Formula & Functional & E − E(Cc) [meV/atom] \\
\hline
rutile SnO$_2$ & MS-PBEl & -375.6 \\